DFT results

rhombohedral dibismuth tritelluride, Ta_i defect by DD-RSH-CAM → distance from the Ta atom to its nearest neighbour, Te (charge +4) 2.81 Å, distance from the Ta atom to its nearest neighbour, Te (charge +3) 2.83 Å, distance from the Ta atom to its nearest neighbour, Te (charge +2) 2.83 Å, distance from the Ta atom to its nearest neighbour, Te (charge +1) 2.78 Å